We ran r²SCAN on La2Zn2N3 (C2/m) and found that its mean Bader charge on lanthanum atoms is 1.83 e, its mean Bader charge on zinc atoms is 0.61 e and its mean Bader charge on nitrogen atoms is -1.63 e.

When orthorhombic RuCr2MnO8 (#65) is calculated with r2SCAN+U, the nearest-neighbour Cr–O distance is 1.90 Å, the nearest-neighbour Mn–O distance is 1.90 Å and the nearest-neighbour Ru–O distance is 1.92 Å.